Simulation summary

Ruddlesden-Popper form of Sr₂TiO₄, (001) film at +3% biaxial strain, space group Fmm2, the ideal Ruddlesden-Popper cell's axes a ≤ b, single domain at 0 K and fixed strain by r2SCAN+rVV10 with PBEsol's Born charges and ε∞ (remark: this method missed its lab check; functionals give different space groups; the cell is polar, so this may be a frozen ferroelectric's response) -> smallest principal value of the zero-frequency dielectric tensor 16.2, middle principal value of the diagonalised static permittivity tensor 72.5, maximum static dielectric eigenvalue ε_max 156
periodic stack of TiO₂ and GeO₂ (100) layers sharing one rutile lattice, cation planes per layer: 5/1, stress-free, SG P2/m, axes: ideal rutile, single domain, const. strain, T = 0 K by r2SCAN+rVV10 with PBEsol's Born charges and ε∞ (remark: this method missed its lab check; undoped rutile TiO2 comes out much too soft) -> smallest principal value of the zero-frequency dielectric tensor 61.5, middle principal value of the diagonalised static permittivity tensor 99.9, maximum static dielectric eigenvalue ε_max 248